crystal  symmetry  method  reflectance (450 nm) [%]  reflectance (550 nm) [%]  reflectance (633 nm) [%]  reflectance (650 nm) [%]
Ge3Pd4SbSr2  P-4m2  DFT (r2SCAN)  40  63  66  68
NiRhTi6  I4/mmm  DFT (r2SCAN)  50  52  57  58
BaLaPt2  R-3m  DFT (r2SCAN)  40  34  40  43
Y2Pt4ZnGe3  P-4m2  DFT (r2SCAN)  41  45  51  53
Y3SnSe2  Immm  r2SCAN+rVV10  37  35  34  33
Ta6W5Mo  Immm  DFT (r2SCAN)  49  48  54  56
Sc3Se6Y2  C2/m  DFT (r2SCAN)  20  10  9  11
cubic Laves phase CaRh2  -  DFT (r2SCAN)  62  68  73  74
AgLa2Pd4Si3  P-4m2  DFT (r2SCAN)  42  47  49  50
TiNi9As2  P4/mmm  DFT (r2SCAN)  57  58  64  65
Sc2Pt6B  R-3m  DFT (r2SCAN)  58  57  60  60
B4Ca2Co2Rh3  Fmmm  DFT (r2SCAN)  47  49  52  52
Ga2YZn5  Immm  DFT (r2SCAN)  61  59  59  59
AgLa2RhZn  P2_1/m  DFT (r2SCAN)  50  51  54  55
Ag3Al2Zn4  C2/m  DFT (r2SCAN)  73  78  79  79
KNa11  P6/mmm  DFT (r2SCAN)  94  96  96  96
Ag3InSr2  Cm  DFT (r2SCAN)  59  66  62  62
CuSe4Sn2Sr  Cmcm  r2SCAN+rVV10  44  38  32  31
Cu3Ni2Sc4  P-3m1  DFT (r2SCAN)  43  50  53  54
As3GaLa2Pd4  P-4m2  DFT (r2SCAN)  41  45  44  47
Au2Ge2Sr  I4/mmm  DFT (r2SCAN)  52  46  43  43
Ti4TaB6  Cmmm  DFT (r2SCAN)  46  50  51  52
Co5Zn4  I4/mmm  DFT (r2SCAN)  49  57  60  61
Pd6PtSc2  Fmmm  DFT (r2SCAN)  53  57  55  55
ZrCuSn  P63/mmc  DFT (r2SCAN)  44  47  48  49
CrRu2Sb  Fm-3m  DFT (r2SCAN)  54  55  54  53
GaMo2Ti3  Cmmm  DFT (r2SCAN)  53  59  60  60
GaLa2Ni4Si  P-3m1  DFT (r2SCAN)  48  52  55  56
Ru5Y6Zn  Cmmm  DFT (r2SCAN)  38  47  55  56
LaNiC2 (lanthanum nickel dicarbide)  Amm2  DFT (r2SCAN)  37  36  38  40
InLa3Li3Si2  P-62m  DFT (r2SCAN)  53  53  50  51
CaLaSi3  Cmcm  DFT (r2SCAN)  39  38  46  47